First-principles data

Ru₂La₄Cl in R-3m, no. 166 was studied in r2SCAN+rVV10, where its G equals 15 GPa and its E equals 41 GPa.

Within an optimally tuned hybrid (PBE-based), InZn₂AgTe₄ in I-42m, no. 121 is found to have a tuned short-range Fock exchange fraction α of 32.1 % and a spatial spread of the Wannier orbital on which the hybrid functional is tuned of 3.36 Å².

Within DFT (r2SCAN), Rh₇Sb in Fm-3m, no. 225 is found to have a bulk modulus B of 253 GPa.

Within hybrid DFT (HSE06), TaGa₃Sr₃Si₂O₁₄ in P321, no. 150 is found to have a computed smallest direct band-gap energy Eg,dir of 5.91 eV.

Within DFT (r2SCAN), quaternary Heusler GaCoFeMn is found to have an E_f of -0.07 eV per atom.

InPd₁₄Mg in P4/mmm, no. 123 was studied in DFT (r2SCAN), where its ρ_calc equals 11.08 g/cc, its ΔE vs. competing phases equals 11 meV/atom, its cohesive energy (E_coh) equals 4.09 eV per atom and its density of states at the Fermi level equals 1.16 per eV per atom.

Ag₂S(130) surface in Cmcm, no. 63 was studied in DFT (r2SCAN), where its specific surface energy equals 0.38 J m⁻².

Within DFT (r2SCAN), Tl₂GeO₃ in Cmc2₁, no. 36 is found to have an E_f of -1.32 eV per atom.

Within DFT (r2SCAN), the neutral point defect V(S) in Pt₂HgS₃ in P-3m1, no. 164 is found to have a vacancy-induced change in total magnetic moment of 0.00 μ_B.

Within DFT (r2SCAN), In₃SeS₃ in I-43m, no. 217 is found to have a bulk modulus B of 54 GPa.

Within DFT (r2SCAN), NASICON Hf₂Na₄Si₃O₁₂ is found to have a mean atomic volume of 12.7 Å3/atom.

Tm₂GeO₅ in Pnma, no. 62 was studied in hybrid DFT (HSE06) (remark: 4f levels left out), where its computed band gap equals 5.45 eV.

Pt₅Sc₆ in I4/mmm, no. 139 was studied in r2SCAN+rVV10 (remark: the magnetic order is undecided), where its magnetic moment per atom equals 0.00 μB/atom.

P₄S₄(011) surface in P2₁/c, no. 14 was studied in r2SCAN+rVV10, where its specific surface energy equals 0.16 J m⁻².

Within r2SCAN+rVV10, Cu4HfTe4 in I-42m is found to have a G of 29 GPa and an E of 76 GPa.

AlCu₂La₂(011) surface in Immm, no. 71 was studied in r2SCAN+rVV10, where its E_vac − EF equals 2.58 eV.

Within hybrid DFT (HSE06), Cd2Sn2Sb3As in C2 is found to have a computed band gap of 0.16 eV.

fresnoite-type V₃Rb₂O₈ was studied in r2SCAN+rVV10, where its bulk modulus B equals 44 GPa.

SnGeO₄ in I4₁md, no. 109 was studied in DFT (r2SCAN), where its ρ_calc equals 6.60 g/cc, its ΔE vs. competing phases equals 50 meV/atom and its cohesive energy (E_coh) equals 4.88 eV per atom.

Ca₆Si₂O in P2₁/c, no. 14 was studied in DD-r2SCANH, where its computed band gap equals 0.80 eV.

Nb2(PO4)3 in R-3c was studied in r2SCAN+rVV10 (remark: with most of the surface rearranged), where its average surface energy of the equilibrium crystal shape equals 0.86 J m⁻², its Wulff area ratio A_{hkl}/A_total for the dominant form equals 38 %, its flatness of the Wulff construction equals 1.106, its elongation ratio of the Wulff shape equals 1, its sphericity of the Wulff shape equals 0.97 and its formation energy of a 5-nanometer particle equals -2.521 eV per atom.

Zn₁₁Nd in I4₁/amd, no. 141 was studied in DFT (r2SCAN), where its ρ_calc equals 7.71 g/cc, its ΔE vs. competing phases equals -5 meV/atom and its density of states at the Fermi level equals 0.22 per eV per atom.

Within DFT (r2SCAN), the neutral point defect V(Cu) in CuYTe₂ in P2/m, no. 10 (copper-rich environment) is found to have a defect formation enthalpy ΔHf of -0.09 eV.

Ti8W2Ir in C2/m was studied in DFT (r2SCAN), where its G equals 61 GPa and its E equals 163 GPa.